Computed values

compound & space group & case & functional & remark & result \\
\hline
Al₃GePd₄ & R3 & - & r2SCAN meta-GGA & - & rigidity modulus 70 GPa; tensile modulus 183 GPa \\
As₃S₄Y₈ & C2/m & - & anisotropic Eliashberg theory in r2SCAN & - & Tc within anisotropic Migdal-Eliashberg theory at the r2SCAN level 0.0 K \\
CuMnO2 & C2/m & - & r2SCAN meta-GGA & - & first peak position above the first inflection point 2.6 eV \\
Ba₂Se₄Th & Pbam & - & r2SCAN+rVV10 & - & rigidity modulus 21 GPa; tensile modulus 54 GPa \\
MgO₃Zn₂ & Cmc2₁ & - & r2SCAN meta-GGA & - & density 4.75 g/cm^3; energy relative to competing phases 34 meV/atom; cohesive energy 4.23 eV atom⁻¹ \\
Ga₂Ge₄O₁₄Sr₃ & C2 & temperature: 300, grain: 20, mass of: Sr, mass: 40.1 & Boltzmann equation in r2SCAN, with Sr's mass set to 40.1 & - & average lattice thermal conductivity at room temperature (BTE, r2SCAN) with the atomic mass of one element changed 1.98 W/mK; largest eigenvalue of κ_lat (r2SCAN, phonon BTE, T = 300 K, one element's mass altered) 2.41 W/mK; lattice thermal conductivity along the least conductive direction at room temperature (BTE, r2SCAN, one element's atomic mass modified) 1.60 W/mK; r2SCAN-BTE phonon thermal conductivity anisotropy factor (highest/lowest direction) at room temperature after changing the atomic mass of one element 1.51; isotopically pure average lattice thermal conductivity at room temperature (r2SCAN, BTE, one element's mass changed) 1.99 W/mK; average phonon linewidth-to-frequency ratio at room temperature from the r2SCAN Boltzmann transport equation with the mass of one element modified 2.85 % \\
B₄Cr₃ & Immm & - & r2SCAN meta-GGA & - & largest site-resolved magnetic moment 1.49 Bohr magnetons; magnetisation μ0M 0.00 T; absolute value of the spin polarization at EF 0.00 %; energy by which FM order is favored over the best competing order -30 meV per magnetic atom \\
SmIO5 & C2/c & - & HSE06 hybrid DFT & 4f levels left out & calculated bandgap energy 3.1 eV \\
Ge₃STh₄ & I4/mmm & - & r2SCAN+rVV10 & - & mean atomic volume 27 Å3/atom \\
Ca₂LaRh & Pnma & - & r2SCAN meta-GGA & - & formation energy -0.4 eV atom⁻¹ \\
AsO₄PbRb & P2₁/m & - & r2SCAN+rVV10 & - & density 5.78 g/cm^3; energy relative to competing phases 6 meV/atom; cohesive energy 4.28 eV atom⁻¹ \\
BiGaS₃ & P2₁/m & - & perturbation theory (r2SCAN) & - & ion-clamped dielectric constant passed to AMSET 6.9 \\
CdMnO₄Sn & P4₁22 & - & r2SCAN+U & - & magnetic moment per atom 0.0 μB/atom \\
F₆NiPd & R-3 & - & Boltzmann equation in the hybrid HSE06 & without scattering by spins & highest-to-lowest directional ratio of lattice thermal conductivity κl at room temperature obtained by solving the BTE with HSE06 1.39; lowest principal lattice thermal conductivity (LTC) at room temperature from an HSE06 phonon BTE calculation 9.19 W/mK; average κL at room temperature (HSE06, BTE) 10.38 W/mK; isotropically averaged κph for 20 nm grains at room temperature at the HSE06 level 4.06 W/mK \\
AlBF₂O₃Ra(10-12) surface & P-62c & - & r2SCAN meta-GGA & - & surface energy σ 0.7 J/m2 \\
ErHPo & P-6m2 & - & r2SCAN meta-GGA & - & rigidity modulus 51 GPa; tensile modulus 123 GPa \\
As₄CdSi₂Zn(100) surface & I-4 & - & r2SCAN+rVV10 & - & surface energy σ 0.9 J/m2 \\
CaS₄Tb₂ & Fd-3m & - & HSE06 hybrid DFT & 4f levels left out & calculated minimum direct band gap 3.42 eV \\
Ti2IrGa3 & P63/mmc & - & r2SCAN meta-GGA & - & mean atomic volume 15 Å3/atom \\
Hf4O & Cmce & - & r2SCAN meta-GGA & - & magnetic moment per atom 0.0 μB/atom \\
Sr4Se3S & Pm-3m & temperature: 300, grain: 20 & Boltzmann equation in r2SCAN+rVV10 & - & κl,avg (300 K, phonon BTE, r2SCAN) 9.89 W/mK; lowest principal lattice thermal conductivity at room temperature from the phonon Boltzmann equation with r2SCAN force constants 9.89 W/mK; κph anisotropy ratio (max/min, 300 K, r2SCAN-BTE) 1.00; average phonon broadening relative to mode frequency at room temperature from the BTE with the r2SCAN functional 1.10 %; r2SCAN BTE coherent share of κ_lat at room temperature 2.00 %; r²SCAN+rVV10 κl,avg at room temperature and grain size d = 20 nm 3.28 W/mK \\
GdCdGa & P-62m & - & r2SCAN meta-GGA & the magnetic order is undecided & magnetic moment per atom 0.0 μB/atom \\
AlHfTi(10-13) surface & P6₃/mmc & - & GGA-PBEsol & - & surface energy σ 2.1 J/m2 \\
cubic perovskite SrCrO3 & Pm-3m & - & r2SCAN, from the optical spectrum & - & intraband plasma energy ħω_p 2.55 eV \\